DFT results

With r2SCAN ΔSCF on r2SCAN+rVV10 geometries, we obtain for a C atom (in C12H33N4Zr; bonded to 2 H, N and C; C-N 1.45 Å, C-C 1.53 Å; one of 3 alike) of reacted Zr(NEtMe)4 (turned into C12H33N4Zr (with H from the slab, on O)) on hydroxylated α-quartz SiO$_2$(0001) (9.7 geminal OH/nm²) (adsorption density 0.70 nm⁻²) (remark: not checked against measurements; other products may be lower) a core-level C 1s binding-energy shift (relative to C bonded to 2 H, N and C in gaseous Zr(NEtMe)4) of -0.09 eV, an initial-state part of the C 1s shift (relative to C bonded to 2 H, N and C in gaseous Zr(NEtMe)4) of 0.50 eV and a final-state (screening) part of the C 1s shift (relative to C bonded to 2 H, N and C in gaseous Zr(NEtMe)4) of -0.59 eV.
With PBEsol ΔSCF on r2SCAN+rVV10 geometries, we obtain for a C atom (bonded to H, 2 C and Ru; one of 5 alike) of intact adsorbed RuCpEt(CO)2 on O-covered Mo(110) (0.50 ML, threefold sites, 2×1) (adsorption density 0.89 nm⁻²) (remark: not checked against measurements) a core-level C 1s binding-energy shift (relative to C bonded to H, 2 C and Ru in gaseous RuCpEt(CO)2, after adding the adsorbate-free surface's work function) of -1.06 eV.
With PBEsol ΔSCF on r2SCAN+rVV10 geometries, we obtain for a C atom (in C2H5; bonded to 3 H and C) of reacted ZnEt2 (split into C2H5Zn (on O) and C2H5 (on Al)) on pristine α-Al$_2$O$_3$(0001) (adsorption density 0.73 nm⁻²) (remark: not checked against measurements; other products may be lower) a core-level C 1s binding-energy shift (relative to C bonded to 3 H and C in gaseous ZnEt2) of -1.42 eV.
Calculations on a C atom (bonded to H, 2 C and Hf, and to Ru of the surface) of intact adsorbed HfCp2Cl2 on bare Ru(0001) (coverage 0.99 per nm²) with RPBE ΔSCF on r2SCAN+rVV10 geometries (remark: not checked against measurements; at best metastable, as a reacted form is lower) yield a core-level C 1s binding-energy shift (relative to C bonded to H, 2 C and Hf in gaseous HfCp2Cl2, after adding the adsorbate-free surface's work function) of -0.95 eV.
With RPBE ΔSCF on r2SCAN+rVV10 geometries, we obtain for a C atom (bonded to 3 H and Si; C-Si 1.86 Å; one of 5 alike) of intact adsorbed SiMe3(NHSiMe3) on O-covered Ir(111) (0.25 ML, fcc sites, 2×2) (adsorption density 0.98 nm⁻²) (remark: not checked against measurements) a core-level C 1s binding-energy shift (relative to C bonded to 3 H and Si in gaseous SiMe3(NHSiMe3), after adding the adsorbate-free surface's work function) of -0.51 eV.
With r2SCAN ΔSCF on r2SCAN+rVV10 geometries, we obtain for a C atom (in C5H13AlO; bonded to H, O and 2 C) of reacted AlMe2(OiPr) (inserted into a surface Si-Si bond) on (2×1)-reconstructed Si(100) surface with each dimer atom capped by one H (adsorption density 0.85 nm⁻²) (remark: not checked against measurements; other products may be lower; less sure, as electrons probably drifted into a level that the hole pulls down) an E$_B$(C 1s) − E$_B$(C 1s of C bonded to H, O and 2 C in gaseous AlMe2(OiPr)) of -0.08 eV and a final-state (screening) part of the C 1s shift (relative to C bonded to H, O and 2 C in gaseous AlMe2(OiPr)) of -1.58 eV.
With PBEsol ΔSCF on r2SCAN+rVV10 geometries, we obtain for a C atom (in C5MoO5; bonded to O and Mo; C-O 1.14 Å, C-Mo 2.08 Å; one of 4 alike) of the adsorbed product of the step Mo(CO)6 → Mo(CO)5* + CO on HfO$_2$($\bar{1}$11) (monoclinic, hydroxylated, 2.3 terminal OH nm⁻² + 2.3 bridging OH nm⁻²) (adsorption density 0.76 nm⁻²) (remark: not checked against measurements; the product may have lower forms) a core-level C 1s binding-energy shift (relative to C bonded to O and Mo in gaseous hexacarbonylmolybdenum) of -1.28 eV.
With r2SCAN ΔSCF on r2SCAN+rVV10 geometries, we obtain for a C atom (bonded to 2 H, C and In; one of 3 alike) of intact adsorbed InEt3 on amorphous InGaZnO$_4$ with 6.9 OH groups/nm² (adsorption density 0.86 nm⁻²) (remark: not checked against measurements; one small patch, and a learned potential made the glass; the surface is metastable, as it has a lower form) a core-level C 1s binding-energy shift (relative to C bonded to 2 H, C and In in gaseous InEt3) of -1.16 eV, an initial-state part of the C 1s shift (relative to C bonded to 2 H, C and In in gaseous InEt3) of -0.35 eV and a final-state (screening) part of the C 1s shift (relative to C bonded to 2 H, C and In in gaseous InEt3) of -0.81 eV.